DFT results

compound	method	remark	result	experiment
MoS2(0001) (P63/mmc)/AlInP2(112) (P-4m2) [zincblende (110)] heterostructure	r2SCAN+rVV10 with HSE06 band edges	-	valence-band edge of MoS2 above that of AlInP2 0.0675 eV; conduction-band edge of MoS2 above that of AlInP2 -0.673 eV	-
P31c Ge3N4(10-10) on Fd-3m CoAl2O4(110)	r2SCAN+rVV10 with HSE06 band edges	-	valence-band edge of Ge3N4 above that of CoAl2O4 1.01 eV; conduction-band edge of Ge3N4 above that of CoAl2O4 -0.253 eV	-
Fm-3m KCl(100) on P4/mmm K2PdCl4(001)	r2SCAN+rVV10 with HSE06 band edges	-	valence-band edge of KCl above that of K2PdCl4 -0.851 eV; conduction-band edge of KCl above that of K2PdCl4 2.69 eV	-
Pm-3m BaSnO3(100) on R-3m NaYS2(0001), fit 3	r2SCAN+rVV10 with HSE06 band edges	-	valence-band edge of BaSnO3 above that of NaYS2 -1.29 eV; conduction-band edge of BaSnO3 above that of NaYS2 -1.89 eV	-
ZnSe(110) (F-43m)/Ge(110) (Fd-3m) heterostructure	r2SCAN+rVV10 with HSE06 band edges	-	valence-band edge of ZnSe above that of Ge -1.55 eV; conduction-band edge of ZnSe above that of Ge 0.124 eV	the interface of Ge with ZnSe: valence band offset 1.52 eV (in size), conduction band offset 0.51 eV (in size, average value, amorphous and crystalline Ge, photoemission)
TlInTe2(110) (I4/mcm)/SnO2(110) (P42/mnm) heterostructure	r2SCAN+rVV10 with HSE06 band edges	-	valence-band edge of TlInTe2 above that of SnO2 3.21 eV; conduction-band edge of TlInTe2 above that of SnO2 1.27 eV	-
Sr3BiN(100) (Pm-3m)/SrZnF4(001) (I41/a) heterostructure	r2SCAN+rVV10 with HSE06 band edges	-	valence-band edge of Sr3BiN above that of SrZnF4 6.79 eV; conduction-band edge of Sr3BiN above that of SrZnF4 -0.145 eV	-
RuP2(010) (Pnnm)/SiO2(001) (P41212) heterostructure, lattice match 2	r2SCAN+rVV10 with HSE06 band edges	-	valence-band edge of RuP2 above that of SiO2 3.53 eV; conduction-band edge of RuP2 above that of SiO2 -2.98 eV	-
Fm-3m LaN(100) on F-43m InP(100)	r2SCAN+rVV10 with HSE06 band edges	-	valence-band edge of LaN above that of InP 0.0892 eV; conduction-band edge of LaN above that of InP -0.651 eV	-
Si3N4(10-10) (P63/m)/RbLaS2(0001) (R-3m) heterostructure	r2SCAN+rVV10 with HSE06 band edges	-	valence-band edge of Si3N4 above that of RbLaS2 -2.55 eV; conduction-band edge of Si3N4 above that of RbLaS2 -0.191 eV	-
RbDyO2(10-14) (R-3m)/Si(111) (Fd-3m) heterostructure	r2SCAN+rVV10 with HSE06 band edges	4f levels left out	valence-band edge of RbDyO2 above that of Si -3.85 eV; conduction-band edge of RbDyO2 above that of Si 0.0686 eV	-
KMgF3(100) (Pm-3m)/GaAs(100) (F-43m) heterostructure	r2SCAN+rVV10 with HSE06 band edges	-	valence-band edge of KMgF3 above that of GaAs -5.16 eV; conduction-band edge of KMgF3 above that of GaAs 3.33 eV	-